DFT results

compound  space group  functional  result
PtFe$_3$As$_4$  Pm, monoclinic  r²SCAN  DOS at the Fermi level (SOC included) 0.44 per eV per atom
Rh2PtZn8  Immm  r²SCAN  DOS at the Fermi level (SOC included) 0.30 per eV per atom; E$_{coh}$ (SOC) 2.85 eV per atom